First-principles data

OH-terminated α-cristobalite SiO<sub>2</sub>(101) with 4.9 single Si-OH groups per nm², band of the umbrella of CH3 bonded to Hf (one mode per cell) at the reacting site after the step O-H* + Hf(MeCp)2Me(OMe) → O-Hf(MeCp)2Me* + MeOH, 1.6 nm² cell by PBEsol (remark: not checked against measurements; the product may have lower forms; rough, from few k-points) -> infrared intensity (per cell, summed over both in-plane directions) 65 km/mol